Calculated properties

- V2S3 [R-3c], (10-11) surface, 9.3 Å film: GGA-PBEsol mean nearest-neighbor separation 2.240 Å, film thickness t from the outermost nuclear positions 10.09 Å, shortest interatomic distance 2.134 Å
- PtCu3 [I4/mmm], Au substituting for Cu (site 2 of 2), 1 in 24: r²SCAN lattice parameter a 3.734 Å, length of lattice vector c 7.310 Å, doped-site bond distance d_avg, averaged over the 12 nearest neighbours 2.677 Å, volume change per atom 1.669 %